Simulation summary

Rh2ThB2C (I4/mmm) / MS-B86bl (remark: doubtful: it includes the strain energy of another functional's geometry) / formation energy per atom -0.69 eV per atom
Cd4RbP2As (R-3m) / HSE06 hybrid DFT (remark: doubtful: it includes the strain energy of another functional's geometry) / formation energy per atom -0.27 eV per atom